Simulation summary

[r²SCAN] ordered In0.5Al0.5P0.75As0.25 in Amm2, #38 (remark: doubtful: it includes the strain energy of another functional's geometry): ΔEf = -0.5 eV/atom
[GGA-PBE] MnPbCa2O6 in I4/m, #87: ΔEf = -1.9 eV/atom
[LDA] Sc4YN5 in R-3m, #166 (remark: doubtful: it includes the strain energy of another functional's geometry): ΔEf = -2.3 eV/atom
[GGA-PBE] ordered TlMg0.5Zn0.5H3 in Fm-3m, #225 (remark: doubtful: it includes the strain energy of another functional's geometry): ΔEf = 0.2 eV/atom